Computed values

HSE06 ΔSCF on r2SCAN+rVV10 geometries run on low-cristobalite SiO2 (101) facet terminated by single silanols at 4.9/nm², C atom (in a molecule with no bond to the surface; bonded to 3 H and C) of intact adsorbed butanal, coverage 0.61 per nm² (remark: its lab check passed, but had no case like this; at best metastable, as a reacted form is lower) finished: C 1s XPS binding energy referred to the vacuum level of the surface before adsorption and calibrated to a single measured peak = 290.45 eV
DD-PBE0 run on H_i in a-InGaZnO4, 168-atom sample no. 8, Fermi level at the conduction band minimum, against ½H2 (remark: a learned potential made the glass; the activation energy is too high, to judge by measurements; corrected for the glass's own relaxation) finished: formation plus migration energy for long-range diffusion, from the lowest-energy site, charge state +1 = 0.80 eV